Calculated properties

Calculations on CdZn2S2Se (C222) (+1.5% biaxial strain in the (001) plane) with r2SCAN yield a wavenumber of the lowest-lying optical phonon at the Brillouin zone centre (negative if imaginary) of 31.18 1/cm.
Calculations on monoclinic ZrTiSe4 (P2/m) ((100) in-plane biaxial strain of +3%, no out-of-plane cell relaxation) with rVV10 yield a wavenumber of the lowest-lying optical phonon at the Brillouin zone centre (negative if imaginary) of -85.76 1/cm.